First-principles data

dissociation of MoO(N(CH3)2)* into Mo(N(CH3)2)* and O* on the Mo(321) surface by r²SCAN+rVV10//rev-vdW-DF2 (remark: the same calculation in rev-vdW-DF2 missed its lab check) -> activation barrier from the adsorbed reactant 0.66 eV
the reaction SiCl3* → SiCl2* + Cl* on Ru(0001) by optB88-vdW//rev-vdW-DF2 (remark: the same calculation in rev-vdW-DF2 missed its lab check) -> activation barrier from the adsorbed reactant 0.15 eV
Al(acac)I2* → AlI2* + acac* on the Al/Co-terminated CoAl(110) surface, acac: acetylacetonate by rev-vdW-DF2 (remark: this method missed its lab check; an adsorbate has partly split; the program warned about an electronic state; the barrier may be far too high, as the path may not begin at the reactant's lowest pose) -> activation barrier from the adsorbed reactant 1.57 eV
decomposition of surface-bound CH2CHCCH to surface-bound CH2CHCC and hydrogen adatom on Cu(111) by RPBE//rev-vdW-DF2 -> activation barrier from the adsorbed reactant 1.36 eV, energy of the transition state relative to the gas-phase reactant 0.94 eV
splitting of chemisorbed SiH2Br2 into adsorbed SiH2Br and a bromine adatom on Si-terminated WSi2(112) with the tetragonal structure by rev-vdW-DF2 (remark: this method missed its lab check) -> activation barrier from the adsorbed reactant 0.17 eV, energy of the transition state relative to the gas-phase reactant -0.30 eV
decomposition of surface-bound CH3NHC to surface-bound CH3NC and hydrogen adatom on W(110) by optB88-vdW//rev-vdW-DF2 (remark: the same calculation in rev-vdW-DF2 missed its lab check) -> activation barrier from the adsorbed reactant 1.14 eV
reaction Ir(cod)* → Ir(cyclo[CCH2CH2CHCHCH2CH2CH])* + H* on Ir(211), cod: 1,5-cyclooctadiene by RPBE//rev-vdW-DF2 -> activation barrier from the adsorbed reactant 0.25 eV
dissociation of adsorbed SiFI3 into SiFI2* and I* on Si-terminated CoSi2(111) by rev-vdW-DF2 (remark: this method missed its lab check) -> activation barrier from the adsorbed reactant 0.56 eV, energy of the transition state relative to the gas-phase reactant -0.10 eV
bond scission in adsorbed CHNH yielding HCN* + H* on the Si/Ti-terminated (131) plane of the C54 polymorph of TiSi2 (Miller indices for a < b < c) by r²SCAN+rVV10//rev-vdW-DF2 (remark: the same calculation in rev-vdW-DF2 missed its lab check) -> activation barrier from the adsorbed reactant 1.13 eV
splitting of chemisorbed CH2NH2 into adsorbed CH2NH and a hydrogen adatom on Si-terminated MoSi2(112) with the tetragonal structure by r²SCAN+rVV10//rev-vdW-DF2 (remark: the same calculation in rev-vdW-DF2 missed its lab check; the surface itself rearranges) -> activation barrier from the adsorbed reactant 1.05 eV
dissociation of adsorbed SiBr2Cl into SiBrCl* and Br* on Si-terminated NbSi2(10-12) by optB88-vdW//rev-vdW-DF2 (remark: the same calculation in rev-vdW-DF2 missed its lab check) -> activation barrier from the adsorbed reactant 0.16 eV
the reaction Ir(CH2CHCH2)(CO)* → Ir(CO)* + CH2CHCH2* on Si-terminated IrSi(011) (axes b < a < c) by r²SCAN+rVV10//rev-vdW-DF2 (remark: the same calculation in rev-vdW-DF2 missed its lab check) -> activation barrier from the adsorbed reactant 0.51 eV
decomposition of surface-bound CH3OH to surface-bound CH3O and hydrogen adatom on Rh(211) by rev-vdW-DF2 (remark: this method missed its lab check) -> activation barrier from the adsorbed reactant 0.51 eV, energy of the transition state relative to the gas-phase reactant -0.31 eV
dissociation of adsorbed CH3N(CH2)CH2CHN(CH3)CH3 into adsorbed CH3N(CH2)CH2CHN(CH2)CH3 and H on the Co/Si-terminated CoSi(100) surface by r²SCAN+rVV10//rev-vdW-DF2 (remark: the same calculation in rev-vdW-DF2 missed its lab check; the slab's lower magnetic state isn't used) -> activation barrier from the adsorbed reactant 0.84 eV
the reaction HCl* → Cl* + H* on Ni/Si-terminated NiSi(111) precovered with 3.5 Cl per nm², 1.16 nm² cell by r²SCAN+rVV10//rev-vdW-DF2 (remark: the same calculation in rev-vdW-DF2 missed its lab check on clean surfaces' barriers) -> activation barrier from the adsorbed reactant 0.35 eV, energy of the transition state relative to the gas-phase reactant 0.07 eV, energy of the transition state less that on the clean surface, both relative to the gas 0.35 eV
CH2NH2* → CHNH2* + H* on the Al-terminated θ-CuAl2(001) surface by rev-vdW-DF2 (remark: this method missed its lab check) -> activation barrier from the adsorbed reactant 1.45 eV
dissociation of adsorbed Ti(NH3)F into adsorbed Ti(NH2)F and H on the N/Ti-terminated TiN(100) surface by RPBE//rev-vdW-DF2 -> activation barrier from the adsorbed reactant 0.58 eV
transformation of the adsorbed C(CH)CCCHCH ring into CHCCHCHCC* at the Si-terminated PtSi(011) surface (axes chosen so that b < a < c) by RPBE//rev-vdW-DF2 -> activation barrier from the adsorbed reactant 2.50 eV
reaction Al(CH3CH(CH2)CH3)2(acac)* → Al(CH3CH(CH2)CH3)(acac)* + CH3CH(CH2)CH3* on Al-terminated RuAl(100), acac: acetylacetonate by rev-vdW-DF2 (remark: this method missed its lab check) -> activation barrier from the adsorbed reactant 0.80 eV, energy of the transition state relative to the gas-phase reactant -2.12 eV
the reaction Al(CH3CH(CH2)CH3)(CH3CH(CH3)O)* → Al(CH3CH(CH2)CH3)* + CH3CH(CH3)O* on Al-terminated γ-TiAl(110) by RPBE//rev-vdW-DF2 -> activation barrier from the adsorbed reactant 0.63 eV
dissociation of adsorbed MoOI into MoO* and I* on Si-terminated Mo3Si(110) by RPBE//rev-vdW-DF2 -> activation barrier from the adsorbed reactant 0.46 eV
dissociation of adsorbed AlH(CH3)2Cl into adsorbed AlH(CH3)2 and Cl on the Al/Ir-terminated IrAl(110) surface by r²SCAN+rVV10//rev-vdW-DF2 (remark: the same calculation in rev-vdW-DF2 missed its lab check; a bond is so stretched that an adsorbate may be little more than its pieces; the top lies below the separated reactants or products) -> activation barrier from the adsorbed reactant 0.29 eV